HSE06 run on CmI2Cl [C2/m, monoclinic] finished: calculated least direct gap = 4.03 eV, calculated band gap with spin-orbit coupling = 3.53 eV
r²SCAN run on Y3PtZn3Si2 [P-62m, hexagonal] finished: volume = 19.2 Å³/atom
r²SCAN run on Ho3In5 [Cmcm, orthorhombic] finished: mean Bader charge (Ho) = 1.40 e, mean Bader charge (In) = -0.84 e
r²SCAN run on CaPd4Zn8 [I4/mmm] finished: unscreened plasma energy of free electrons = 6.36 eV, least unscreened plasma energy over polarisations = 4.36 eV, lowest plasmon = 11.00 eV, plasmonic quality −ε1/ε2 at 633 nm = 1.4, sunlight absorbed by an opaque piece = 26 %, daylight through a 10 nm film = 41 %
r²SCAN run on V2PtN [Cmcm, orthorhombic] finished: mean Bader charge (V) = 1.36 e, mean Bader charge (Pt) = -1.02 e, mean Bader charge (N) = -1.71 e
r²SCAN run on Sr3Mg7Ag4 [C2/m] finished: states at the Fermi level = 0.52 per eV per atom
r2SCAN+U run on TlRa2LaCu2O7 [Pmm2, orthorhombic] finished: volume = 15.7 Å³/atom
r2SCAN+rVV10 run on RbCu2I3 [Pnma, orthorhombic] finished: mean Bader charge (Rb) = 0.83 e, mean Bader charge (Cu) = 0.35 e, mean Bader charge (I) = -0.51 e
r2SCAN+rVV10 run on TlLaCdCl6 [P-31c, trigonal] finished: electrons per atom (filled shells, Tl 6s) = 2.0, band centre from the valence band top (filled shells, Tl 6s) = -2.63 eV, electrons per atom (filled shells, Tl 6p) = 0.7, electrons per atom (filled shells, La 5d) = 1.5, electrons per atom (filled shells, La 4f) = 0.2, band centre from the valence band top (filled shells, La 4f) = -1.45 eV
r²SCAN run on Ta6Mo5Sb [Immm, orthorhombic] finished: nearest neighbours (Ta–Mo) = 2.75 Å, nearest neighbours (Ta–Sb) = 2.88 Å
GW (G0W0 from r2SCAN) run on Sc2WO6 [P321, trigonal] finished: calculated band gap = 4.84 eV
r²SCAN run on Ru2HfSb [P4/mmm, tetragonal] finished: states at the Fermi level per eV per atom of its element (Ru 4d) = 0.41, states at the Fermi level per eV per atom of its element (Hf 5d) = 0.11, states at the Fermi level per eV per atom of its element (Sb 5s) = 0.11, states at the Fermi level per eV per atom of its element (Sb 5p) = 0.14